Simulation summary

B2GP-PLYP-D3(BJ)//ωB97X-D3(BJ) predicts that the gas-phase ion-pair formation e⁻ + B(SiH3)Cl2 → BCl2⁺ + SiH3⁻ + e⁻ (remark: not checked against measurements) has a thermodynamic energy threshold E_thr at 0 K of 9.68 eV.
PBE0-D3(BJ) gives gaseous Mn(acac)2 (acac: acetylacetonato) a μ of 0.00 D, a highest occupied molecular orbital (HOMO) energy of -6.02 eV, a calculated H-L gap of 4.51 eV, an E_ZPVE of 590.6 kJ mol⁻¹, a standard absolute molar entropy, 298 K of 579 J/(mol K) and a harmonic frequency of the mode with the highest IR intensity of 1644 cm-1.
rev-vdW-DF2 predicts that the band of the Si-F stretch of F bonded to Si (mixed with the motion of the slab's own bonds; 9 modes per cell) on β-Si3N4(0001) with 6.0 F and 6.0 NH per nm² (1.5 nm² cell) (remark: not checked against measurements) has an integrated IR absorption intensity per cell, polarised along the surface normal of 270 km/mol.
r2SCAN+rVV10 predicts that w-AlN:Sc with Sc at 25% of cation sites ((0001) film at 0% biaxial strain, one quasi-random Al36Sc12N48 cell, uniform polarization reversal through the layered hexagonal structure) (remark: this method missed its lab check; real films switch at far lower fields) has an intrinsic coercive field for forward switching, from the steepest slope of the energy path of 27.1 MV/cm and an Ec,int from the path's maximum slope, backward direction of 26.6 MV/cm.
rev-vdW-DF2//r2SCAN+rVV10 predicts that the reaction C4H9S* + H2 → BuSH + H* at a full inhibitor layer of butanethiol (bound by BuSH + OH* → C4H9S* + H2O; 3.0 per nm²) on hydroxylated monoclinic ZrO2(-111) with 4.5 bridging OH nm⁻² (1.33 nm² cell) (remark: r2SCAN+rVV10 missed its lab check on layers' densities and losses; the reference surface relaxed to a lower form; the surface rearranged as it relaxed) has a ΔE, separated reactants → adsorbed products of 0.76 eV, a ΔE_rxn (separated reactants → separated products) of 1.86 eV and a desorption energy of the gaseous by-product of 1.10 eV.
r²SCAN gives C_Al at the inversion domain boundary with the IDB* structure on the (10-10) plane in AlN (space group No. 186) (charge +1) a Bader charge on C at the site closest to the fault plane of 1.01 e, a shortest interatomic distance from C at the site adjacent to the fault plane (closest site) of 1.549 Å, a QTAIM charge of C at a site remote from the fault of 1.00 e and a nearest-neighbor distance of C far from the fault of 1.569 Å.
r²SCAN gives a Ga atom (bonded to 4 O; 3.86 Å from the defect) at an O vacancy (charge +2; the missing O was bonded to 1 Ga and 2 Zn; nearest metals Zn at 1.9 Å, Ga at 2.1 Å, Zn at 2.6 Å, Zn at 2.8 Å and Zn at 3.3 Å) in amorphous InGaZnO4 (remark: not checked against measurements; a learned potential made the glass; without the cell's charged background, about 0.2 eV higher per unit of positive charge; with the core hole its sign may differ) an initial-state contribution to the Ga 1s binding energy shift from the average over Ga atoms in the defect-free film of -0.04 eV and a Ga 1s binding energy shift in the initial-state approximation, relative to the same atom without the defect of -0.08 eV.
LAK on r2SCAN geometries predicts that a Zn atom (bonded to 5 O; 2.45 Å from the defect) at interstitial H (charge -1; as a hydroxyl; nearest metals Ga at 2.3 Å, Zn at 2.5 Å, In at 2.7 Å, In at 2.8 Å and Zn at 2.8 Å) in a-In–Ga–Zn–O with cation ratio In:Ga:Zn = 2:1:1 (remark: such values missed their lab check; a learned potential made the glass; it may ionize in a larger cell; metals trap two of the electrons, and in HSE06 such forms are almost never as stable as charge +1; includes a lasting rearrangement of the glass) has a QCC C_Q for Zn-67 of -11.0 MHz.